Computed values

KRuO3 in P63/mmc was studied in DFT-r2SCAN, where its maximum on-site magnetic moment equals 1.17 μ_B, its magnetization equals 0.00 T and its ferromagnetic stabilization energy relative to the lowest competing magnetic order equals -199 meV per magnetic atom.
Na2Ni3RuO8 in C2/m was studied in r2SCAN+U (remark: the magnetic order is undecided), where its maximum on-site magnetic moment equals 1.50 μ_B and its magnetization equals 0.00 T.
CsNiCrF6 in Imma was studied in DFT-PBE, where its maximum on-site magnetic moment equals 2.33 μ_B, its magnetization equals 0.08 T and its ferromagnetic stabilization energy relative to the lowest competing magnetic order equals -19 meV per magnetic atom.
Within r2SCAN+U, Ni2O3 in R-3c is found to have a maximum on-site magnetic moment of 1.17 μ_B, a magnetization of 0.51 T, a spin polarization ratio at the Fermi energy (absolute value) of 100 % and a ferromagnetic stabilization energy relative to the lowest competing magnetic order of 47.6 meV per magnetic atom.